Compound & System & Functional & Remark & Adsorption energy with surface reaction, referenced to the gas-phase molecule (exothermic negative) [eV] \\
\hline
SOCl$_2$/Ru(0001), clean surface & coverage 0.99 per nm², reacted: split into SO (on Ru) and 2 × Cl (on Ru), 2 S-Cl bonds opened & rev-vdW-DF2 & the same calculation in r2SCAN+rVV10 missed its lab check & -6.58 \\